According to PBEsol, Cs2BrCl in R-3m has a lattice constant a of 4.974 Å, a lattice constant c of 24.44 Å, a density of 3.626 g/cm³, a mean distance to the nearest neighbour of 3.494 Å and a shortest distance between two atoms of 3.467 Å.
According to PBEsol, AlInScN₃ in #156 has a lattice constant a of 3.122 Å and a lattice constant c of 7.612 Å.
According to PBE, Te_{Sb} in CdBaSbF in #129 (Te doping level: 12.5%) has a lattice constant a of 4.721 Å, a lattice constant c of 9.650 Å, a mean distance from the doped site to its 4 nearest neighbours of 3.075 Å and a change in volume per atom of 0.514 %.
At the PBEsol level, Bi_{Sn} in ordered Si₀.₅Ge₀.₂₅Sn₀.₂₅ in #160 (1-in-7 replacement) shows a lattice constant a of 4.074 Å, a lattice constant c of 20.14 Å, a mean distance from the doped site to its 4 nearest neighbours of 2.684 Å and a change in volume per atom of 0.727 %.